Relaxed structures from a DFT study of the recoil ejection of Br from the surface of initially bare Ge(100), with buckled dimers (p(2×2)), then modified (added Br: 6.3 per nm²)

They can include metastable forms, forms that only their symmetry keeps from distorting, and reference structures, such as a clean host or a free molecule. Many lattices were held, and may come from another functional. Learned potentials proposed many of the starting structures, and made any amorphous part.

A slab (8 Br, 56 Ge and 16 H atoms), relaxed in r2SCAN with the first 32 atoms held:
80
Lattice="11.3135 0 0 0 11.3135 0 0 0 25.4" pbc="T T F"
H 3.683 0.842 2.007
H 9.322 0.855 2
H 4.815 1.974 2.007
H 10.459 1.992 2
H 0.855 3.665 2
H 6.498 3.683 2.007
H 1.992 4.802 2
H 7.63 4.815 2.007
H 3.665 6.511 2
H 9.34 6.498 2.007
H 4.802 7.649 2
H 10.472 7.63 2.007
H 0.842 9.34 2.007
H 6.511 9.322 2
H 1.974 10.472 2.007
H 7.649 10.459 2
Ge 2.828 0 2.938
Ge 8.485 0 2.938
Ge 0 2.828 2.938
Ge 5.657 2.828 2.938
Ge 2.828 5.657 2.938
Ge 8.485 5.657 2.938
Ge 0 8.485 2.938
Ge 5.657 8.485 2.938
Ge 1.414 1.414 4.352
Ge 7.071 1.414 4.352
Ge 4.243 4.243 4.352
Ge 9.899 4.243 4.352
Ge 1.414 7.071 4.352
Ge 7.071 7.071 4.352
Ge 4.243 9.899 4.352
Ge 9.899 9.899 4.352
Ge 11.297 0.017 5.763
Ge 2.808 2.849 5.763
Ge 8.505 2.809 5.763
Ge 0.016 5.641 5.764
Ge 5.64 5.674 5.763
Ge 2.848 8.465 5.763
Ge 8.464 8.506 5.763
Ge 5.673 11.298 5.764
Ge 4.241 1.417 7.105
Ge 7.073 4.242 7.105
Ge 9.897 7.074 7.105
Ge 1.416 9.899 7.105
Ge 9.901 1.414 7.251
Ge 1.413 4.245 7.251
Ge 4.244 7.071 7.251
Ge 7.07 9.902 7.251
Ge 2.828 0.001 8.484
Ge 5.657 2.83 8.484
Ge 8.485 5.658 8.484
Ge 0 8.487 8.484
Ge 8.486 0.001 8.712
Ge 0.001 2.83 8.712
Ge 2.829 5.658 8.712
Ge 5.658 8.486 8.712
Ge 1.478 1.351 10.034
Ge 7.007 1.479 10.032
Ge 4.307 4.179 10.033
Ge 9.835 4.307 10.032
Ge 7.135 7.008 10.033
Ge 1.35 7.136 10.032
Ge 9.964 9.836 10.033
Ge 4.178 9.964 10.032
Ge 5.134 0.523 11.294
Ge 3.352 2.305 11.294
Ge 7.962 3.352 11.294
Ge 6.18 5.134 11.295
Ge 10.791 6.18 11.294
Ge 9.009 7.962 11.294
Ge 2.305 9.009 11.294
Ge 0.523 10.791 11.295
Br 11.299 0.014 13.475
Br 2.814 2.843 13.474
Br 8.5 2.814 13.474
Br 0.015 5.642 13.474
Br 5.642 5.671 13.475
Br 2.843 8.47 13.473
Br 8.47 8.499 13.474
Br 5.671 11.299 13.474
